Computed values

A Zn atom (bonded to 5 O at 2.02 to 2.18 Å) in amorphous InGaZnO4 (defect-free, quenched sample 5) was studied in LAK on r2SCAN geometries (remark: such values missed their lab check; a learned potential made the glass), where its ⁶⁷Zn quadrupole coupling constant (C_Q) equals 21.2 MHz.